Ni5Zn2As in I4/mmm by r2SCAN+rVV10 -> calculated band gap 0.00 eV
B-ditantalum pentoxide in C2/c, Zn replacing Ta (Zn_Ta), 1 in 12 by r²SCAN -> lattice constant a 12.86 Å, lattice constant b 4.887 Å, lattice constant c 5.544 Å, mean distance from the doped site to its 6 nearest neighbours 2.065 Å, change in volume per atom 0.958 %
CaAu2GaAl in P4/nmm, neutral Ga vacancy defect (v_Ga), 30-atom cell, from the pure elements by r²SCAN (remark: doubtful) -> formation energy 1.27 eV
Y4AuGaO in P2_1/m, neutral antisite Ga on the Y sublattice (Ga_Y) (next to 1 O), 28-atom cell by HSEsol -> density of states within about 0.4 eV of the Fermi level 0.336 states/eV per atom